DFT results

| formula | symmetry | theory | remark | formation energy referenced to the P6/mmm phases of MgB$_2$ and CdB$_2$ [meV/atom] |
|---|---|---|---|---|
| ordered Mg$_{0.5}$Cd$_{0.5}$B$_2$ | Pmmm, No. 47 | LAK | doubtful: it includes the strain energy of another functional's geometry | 29.45 |